Calculated properties

1. ZnCdMgSe3 [P3m1]: DFT-PBEsol formation enthalpy -0.80 eV atom⁻¹
2. CdRbSbBr3Cl3 [P1]: PET-OMat-S+D3(BJ) (machine-learned potential) (remark: doubtful: it relaxed to a cell whose proportions differ from the given one's by over 8%) formation enthalpy -1.34 eV atom⁻¹
3. vacancy-ordered double perovskite rubidium hexachlorozirconate: PET-MAD-S 1.6 (machine-learned potential) formation enthalpy -2.30 eV atom⁻¹
4. Li4RbCsAsP [Pmm2]: PBEsol+D3(BJ) formation enthalpy -0.59 eV atom⁻¹
5. Al2RhNi [Fm-3m]: rSCAN formation enthalpy -0.86 eV atom⁻¹
6. ScK3Br6 [C2/m]: MACE-MPA-0+D3(BJ) (machine-learned potential) formation enthalpy -2.03 eV atom⁻¹
7. CsZnTlH4 [I4mm]: WC formation enthalpy 0.03 eV atom⁻¹
8. Ti6SeO5 [P-62m]: RPA@r2SCAN formation enthalpy -2.17 eV atom⁻¹
9. SrBa3O8 [Imm2]: DFT-PBEsol formation enthalpy -1.92 eV atom⁻¹
10. Sr2Zn3CdO6 [C2]: DFT-PBEsol formation enthalpy -1.80 eV atom⁻¹
11. YNaAs2O7 [C2]: SevenNet-l3i5 (machine-learned potential) formation enthalpy -1.96 eV atom⁻¹
12. PdIrTi6 [I4/mmm]: PET-OMat-S (machine-learned potential) formation enthalpy -0.41 eV atom⁻¹
13. NbHfC [Fmmm]: DFT-r2SCAN formation enthalpy -0.26 eV atom⁻¹
14. In3V2 [C2/m]: DFT-r2SCAN formation enthalpy 0.11 eV atom⁻¹
15. Ga5As4Bi [Imm2]: PET-OMat-S (machine-learned potential) formation enthalpy -0.23 eV atom⁻¹
16. half-Heusler PdZrGe: DFT-PBEsol formation enthalpy -0.82 eV atom⁻¹